First-principles data

* monoclinic HfO2 (space group P21/c, #14), N–H defect pair (N_{i}–H_{i}), net spin 1 μB at charge +1 and 0 μB at charge 0, in a metastable form at charge +1: DD-r2SCAN (remark: one charge is never the lowest (negative U); such values missed their lab check) Franck–Condon relaxation energy in charge state +1 after a vertical transition from charge state 0 1.48 eV, Huang–Rhys factor S for relaxation in charge state +1 from the geometry of charge state 0 54, effective phonon energy at charge +1, +1/0 configuration coordinate 23 meV, Franck–Condon relaxation energy in charge state 0 after a vertical transition from charge state +1 1.89 eV, Huang–Rhys factor S for relaxation in charge state 0 from the geometry of charge state +1 53, effective phonon energy at charge 0, +1/0 configuration coordinate 33 meV
* In adatom on free-standing O-doped 1H-MoSe2 monolayer (one upper-face Se replaced by O): rev-vdW-DF2 on r2SCAN+rVV10 geometries (remark: not checked against measurements) penetration barrier from above, relative to the landing site 5.34 eV, ΔE‡ for upward passage through the sheet, relative to the landing site on the lower face 4.86 eV
* amorphous InGaZnO4 of low density (5.24 g/cm³), Ga atom (bonded to 4 O; 3.05 Å from the defect) at interstitial H (charge +1; as a hydroxyl; nearest metals In at 2.4 Å, In at 2.6 Å, Ga at 2.9 Å, Ga at 3.0 Å and Zn at 3.2 Å): HSE06 on r2SCAN geometries (remark: such values missed their lab check; a learned potential made the glass) NQCC C_Q for Ga-71 12.2 MHz
* the gas-phase dissociative ionization e⁻ + MnO2Cl → MnO2 + Cl⁺ + 2 e⁻: r2SCAN-D4//ωB97X-D3(BJ) (remark: not checked against measurements; a ground state's spin is unsure) thermochemical threshold Eth(0 K) 16.56 eV
* α-cristobalite SiO2(101) surface with 4.9 single silanol groups per nm², Hf atom (in Br3Hf; bonded to 3 Br, and to 2 O of the surface) of the adsorbed product of the step O-H* + HfBr4 → O-HfBr3* + HBr, coverage 0.61 per nm²: HSE06 ΔSCF on r2SCAN+rVV10 geometries (remark: not checked against measurements; the product may have lower forms; less sure for a transition metal in a compound) Hf 4f7/2 XPS peak shift in binding energy, referenced to Hf with 4 bonded Br neighbours in HfBr4 vapour -0.76 eV
* gaseous W(vinyl)F5⁻, doublet, anion of: pentafluoro(vinyl)tungsten: ωB97X-D3(BJ) vibrational zero-point energy 1.410 eV
* hydroxylated MgO(111) substrate with 13.1 × 10¹⁴ bridging OH groups/cm², surface O atom (bonded to H and 3 Mg, and to Hf of the adsorbate; donating an H bond to Cl; 0.2 Å above the adsorbate-free surface's top heavy atom; one of 3 alike) beside intact adsorbed HfCl4, coverage 1.09 per nm²: r2SCAN ΔSCF on r2SCAN+rVV10 geometries (remark: its lab check passed, but had no case like this) O 1s XPS binding energy referred to the vacuum level of the surface before adsorption and calibrated to a single measured peak 534.37 eV, ΔBE(O 1s) vs. the substrate peak 2.14 eV, O 1s CLS in the initial-state approximation, relative to the substrate peak 1.86 eV, final-state contribution to the O 1s core-level shift relative to the substrate peak 0.28 eV
* HfCl4 on clean amorphous Al2O3, coverage 0.90 per nm², intact: r2SCAN+rVV10 (remark: one small patch, and a learned potential made the glass; at best metastable, as a reacted form is lower in r2SCAN+rVV10) surface preparation energy (distortion to the adsorption geometry) 1.71 eV, adsorbate deformation energy 2.09 eV, interaction energy between the deformed adsorbate and the deformed surface -6.88 eV, dispersion component of the adsorption energy from the nonlocal correlation functional -0.44 eV, change in zero-point energy upon adsorption 0.04 eV, highest normal-mode wavenumber of the adsorbate in the harmonic approximation 400 1/cm
* Se atom adsorbed on the surface of a freestanding 1T-HfSe2 monolayer: dielectric-dependent range-separated hybrid r2SCAN (remark: a charge is only barely stable) stable charge state at midgap Fermi level 0.00 e, most positive thermodynamically stable charge 2 e, stable charge state, min. -2 e
* isolated Co atom adsorbed at the B-type ledge of Rh(111) (triangular microfacet geometry): r2SCAN+rVV10 (remark: the slab's magnetism may be an artefact) energy at the lower step edge relative to the terrace -0.800 eV
* Rh2YB2C (space group I4/mmm, #139), r2SCAN structure: PBEsol + Boltzmann transport with a constant relaxation time (remark: the same calculation in r2SCAN missed its lab check on Hall coefficients for a constant mean free path) initial slope dρ_H/dB of the ordinary Hall resistivity for B ∥ a at 295 K (negative if electron-like) 2.00 ×10⁻¹⁰ m³/C, ordinary Hall coefficient R0 in the low-field limit (T = 295 K, H ∥ c, negative for electrons) 1.05 ×10⁻¹⁰ m³/C, low-field ordinary Hall constant at 295 K, averaged over field directions (positive if hole-like) 1.69 ×10⁻¹⁰ m³/C
* Si-terminated IrSi(011) bearing a NH2 adlayer (axes b < a < c), 1.57 nm² cell: RPBE//rev-vdW-DF2 (remark: not checked against measurements; the surface itself rearranges) average formation energy per adsorbate at a coverage of 7.6 nm⁻², relative to gas-phase NH3 and H2 -0.19 eV, average formation energy per adsorbate at a coverage of 10.2 nm⁻², relative to gas-phase NH3 and H2 0.05 eV, average formation energy per adsorbate at a coverage of 12.7 nm⁻², relative to gas-phase NH3 and H2 0.25 eV, average formation energy per adsorbate at a coverage of 13.3 nm⁻², relative to gas-phase NH3 and H2 0.32 eV
* neutral Hf atom interacting with a neutral Pb atom in vacuum, lowest electronic state found, spin-unrestricted: scalar-relativistic MP2 (remark: unlike r2SCAN's) net unpaired electron count at an internuclear distance of 1.2 Å 2, net unpaired electron count at an internuclear distance of 1.5 Å 0.00
* SiHN(CH3)2* dissociation to SiN(CH3)2* + H* at the (111) surface of molybdenum: harmonic transition-state theory on r2SCAN+rVV10//rev-vdW-DF2 (remark: the same calculation in rev-vdW-DF2 missed its lab check on barriers) 200 °C forward rate constant, log10(k/s⁻¹) 11.8, 300 °C forward rate constant, log10(k/s⁻¹) 12.1, 400 °C forward rate constant, log10(k/s⁻¹) 12.2, lg(k_rev/s⁻¹) at 300 °C, site-normalised, unit coverages 8.9
* c-Si, Si–Sn defect pair (Si_{i}–Sn_{Si}), charge +2, C2v symmetry: HSE06 at r2SCAN's lattice interatomic distance d_Si–Si from the defect Si, averaged over 4 adjacent Si atoms (single-k-point calculation, 64-site supercell) 2.477 angstrom
* a-Si3N4 with 4.3 NH2/nm² and 4.3 NH/nm², reaction [C5H7O2]* + Ti(NMe2)4 → NMe2* + [C5H7O2]Ti(NMe2)3 (Ti(NMe2)4 = tetrakis(dimethylamido)titanium) at a full inhibitor layer of acetylacetone (enol) (bound by Hacac + NH2* → C5H7O2* + NH3; 3.4 per nm²), less one molecule per cell,, 1.16 nm² cell: ωB97M-V//r2SCAN+rVV10 (remark: not checked against measurements; from a constrained structure, not a true saddle; its edge-sharing tetrahedra may be unusually reactive; one patch of a glass that a learned potential made; the slab has a lower form) energy of the transition state with respect to the separated reactants 3.18 eV, activation energy from the adsorbed state 3.82 eV
* bare W(110), O atom (bonded to Mo, and to 2 W of the surface) of intact adsorbed MoO2Cl2, coverage 0.88 per nm²: r2SCAN ΔSCF on r2SCAN+rVV10 geometries (remark: not checked against measurements; partly dissociated, with a bond stretched by over 18%; at best metastable, as a reacted form is lower) O 1s core-electron binding energy shift (ΔCEBE) relative to O bound to Mo in an isolated MoO2Cl2 molecule once the adsorbate-free substrate's work function is added -3.26 eV, O 1s initial-state shift vs. Mo-bound O in MoO2Cl2(g), adsorbate-free surface work function added -0.34 eV, final-state effect on the O 1s core-electron binding energy shift from O bonded to Mo in gaseous MoO2Cl2, with energy scales aligned by adding the adsorbate-free surface's work function -2.92 eV
* bare Ru(0001) surface, tetrakis(dimethylamido)hafnium adsorbed on a full inhibitor layer of bis(dimethylamino)dimethylsilane (bound by SiMe2(NMe2)2 → SiC6H17N2* + ½ H2; 1.9 per nm²), less one molecule per cell,, 1.57 nm² cell: transition-state theory on rev-vdW-DF2//r2SCAN+rVV10 (remark: not checked against measurements; with estimated vibrations) activation energy of non-dissociative desorption at 250 °C (Arrhenius) 0.90 eV, log10 of the first-order rate constant for molecular desorption in s⁻¹ at 150 °C 8.4, log10 of the first-order rate constant for molecular desorption in s⁻¹ at 250 °C 10.5, log10 of the first-order rate constant for molecular desorption in s⁻¹ at 350 °C 11.8
* sphalerite-type GaN with Ca and Si occupying 12.5% and 12.5% of the cation sublattice, respectively, stress-free, one quasi-random Ga36Ca6Si6N48 cell: r2SCAN+rVV10 effective coordination of Ga atoms 3.9, average bond length of Ga 1.950 angstrom, effective coordination of Si atoms 3.9, average bond length of Si 1.773 angstrom, effective coordination of Ca atoms 4.0, average bond length of Ca 2.239 angstrom
* Y adatom on free-standing monolayer h-BN: HSE06 (remark: not checked against measurements) binding energy of the free neutral atom to the sheet (positive if bound) 0.12 eV
* inverse spinel SnZn2O4 (space group P4122, #91), Bi-on-Zn substitution (Bi_{Zn}), on the 4c site with 4 O neighbours at a mean 1.99 Å, in the growth that favours it most, with chemical potentials relative to the elements of 0 eV for Bi and -1.03 eV for Zn: r2SCAN with HSE06 band edges (remark: not checked against measurements) E_form at the VBM (q = +2) -2.36 eV, E_form at the VBM (q = +1) -1.54 eV, defect formation enthalpy with the Fermi energy at midgap 0.10 eV
* GeH4 + CH3OH → GeH3OCH3 + H2 (gas-phase protonolysis): r2SCAN-D4//ωB97X-D3(BJ) H(products) − H(reactants) at 298 K -16.2 kJ mol⁻¹
* gaseous Zr(NEt2)2⁻, doublet, anion of: bis(diethylamido)zirconium: ωB97X-D3(BJ) Hirshfeld charge of the zirconium atom -0.17 e, Hirshfeld charge on each diethylamido ligand -0.42 e, Hirshfeld Nα − Nβ for the Zr atom 0.96, Hirshfeld spin population on each diethylamido ligand 0.02
* cyclo[CH(SiI3)CHCHCHCH] adsorbed on Ni/Si-terminated NiSi(010) (axes b < a < c): RPBE//rev-vdW-DF2 (remark: the same calculation in rev-vdW-DF2 missed its lab check) E_ads (negative if bound) -0.66 eV, formation energy referenced to gas-phase HI, SiH4, CH4 and H2 4.21 eV